Simulation summary

LaScBr4Cl2 (space group Pm), -0.75% uniaxial strain parallel to [001] | HSEsol (remark: doubtful: the cell may not be fully relaxed) | calculated bandgap energy 3.55 eV
MnBiGaTe4, nanosheet | PBE | mean distance to the closest neighbouring atom 2.869 Å | thickness between the outermost atoms 10.73 Å | a-axis lattice constant 4.165 Å | average Ga-site bond length (6 nearest neighbors) 3.003 Å